Calculated properties

Task: estimate the PET-OMAD-S (machine-learned potential) result for MgCd4Se5 (R3m) (+2.4% biaxial strain in the (0001) plane).
Answer: wavenumber of the lowest-lying optical phonon at the Brillouin zone centre (negative if imaginary) 24.99 cm^-1

Task: estimate the optB86b-vdW result for rock salt ScS (Fm-3m) (-2.25% uniaxial strain along [001]).
Answer: wavenumber of the lowest-lying optical phonon at the Brillouin zone centre (negative if imaginary) 312.7 cm^-1